Within DFT (PBEsol), the band of the O-H stretch of OH bonded to Ru and Si (one mode per cell) at the reacting site after the step O-Ru(C5H5)* + HCOOH → O-Ru(O2CH)* + CpH (earlier: RuCp2 binds at O-H and loses Cp as CpH) on hydroxylated α-cristobalite SiO₂(101) (single silanols, 4.9 OH/nm²) (supercell cross-section 1.6 nm²) (remark: the product may have lower forms) is found to have an average bond length for the stretching mode of 0.975 Å.